According to DFT-HSE06, AuTeO4 in P21/c has a computed band gap of 0.63 eV.
According to DFT-HSE06, CoPa$_2$MoO$_8$ in I$\bar{4}$ has a computed band gap of 2.77 eV.
At the DFT-r2SCAN level, CaPdPt$_2$B in P4/mmm shows a computed band gap of 0.00 eV.
At the DFT-HSE06 level, Rb$_2$Zn$_2$OS$_2$ in C2/m shows a computed band gap of 3.58 eV.
According to DFT-HSE06, RbTaOBr$_4$ in C2 has a computed band gap of 3.28 eV.
According to DFT-HSE06, AgGaI$_3$Br in P1 has a computed band gap of 3.47 eV.
According to DFT-HSE06, CaWO$_4$ (calcium tungstate) in I4$_1$/amd has a computed band gap of 6.03 eV.
According to DFT-HSE06, Ag$_2$RhF$_8$ in C2/m has a computed band gap of 1.75 eV.
According to DFT-HSE06, Ca$_2$CoO$_4$ in Immm has a computed band gap of 0.73 eV.
According to DFT-HSE06, MoO(SO$_4$) in P$\bar{1}$ has a computed band gap of 1.80 eV.
At the DFT-HSE06 level, Li$_2$TcO$_4$ in I$\bar{4}$2d shows a computed band gap of 1.60 eV.
According to DFT-HSE06, ordered Mg$_{0.2}$Cd$_{0.8}$S in I$\bar{4}$ has a computed band gap of 2.59 eV.
At the DFT-HSE06 level, SrInAs in P3m1 shows a computed band gap of 0.62 eV.
At the DFT-HSE06 level, Na$_2$ThGeSe$_4$ in P2/m shows a computed band gap of 1.86 eV.
According to DFT-r2SCAN, La2CuGa3Al4 in P-4m2 has a computed band gap of 0.00 eV.
According to DFT-HSE06, ZnGeSe2 in P3m1 has a computed band gap of 1.65 eV.
At the DFT-HSE06 level, GdTmCl6 in C2 (remark: 4f levels left out) shows a computed band gap of 5.79 eV.
At the r²SCAN+rVV10 level, C$_{20}$H$_{14}$Br$_2$O$_2$ in P$\bar{1}$ shows a computed band gap of 3.12 eV.
At the DFT-r2SCAN level, Nb$_2$Ni$_3$B$_2$ in Cmmm shows a computed band gap of 0.00 eV.
According to r²SCAN+U, Na2MnF5 in P21/c has a computed band gap of 2.23 eV.
According to DFT-HSE06, Bi$_5$Sb$_3$ in Cm has a computed band gap of 0.00 eV.
According to DFT-HSE06, GaZr$_2$(PO$_4$)$_3$ in R$\bar{3}$c has a computed band gap of 5.74 eV.
According to DFT-HSE06, Na$_6$Sr$_3$P$_4$S$_{16}$ in R3m has a computed band gap of 3.47 eV.
According to DFT-HSE06, KNiPaO$_4$ in Imma has a computed band gap of 4.55 eV.
At the DFT-HSE06 level, Na4NdSm3Se8 in R-3m (remark: 4f levels left out) shows a computed band gap of 2.53 eV.
According to DFT-HSE06, Cs$_4$NpBr$_7$ in C2/m has a computed band gap of 3.49 eV.
According to r²SCAN+rVV10, SbCl$_3$F$_6$ in Cmce has a computed band gap of 2.27 eV.
According to DFT-HSE06, Gd$_3$N$_2$S in P$\bar{3}$m1 has a computed band gap of 0.00 eV.
According to DFT-r2SCAN, TiMn$_2$Ga$_4$ in I4/mmm has a computed band gap of 0.00 eV.
At the DFT-HSE06 level, C$_3$H$_7$MgNO$_7$ in P2$_1$2$_1$2$_1$ shows a computed band gap of 6.66 eV.
According to DFT-HSE06, MgCdCr4O8 in F-43m has a computed band gap of 4.34 eV.
Measurements on CaS (Fm-3m) find a band gap of 4.4 eV (indirect). At the GW (G0W0@r²SCAN) level, rock-salt calcium sulfide in Fm$\bar{3}$m shows a computed band gap of 4.45 eV.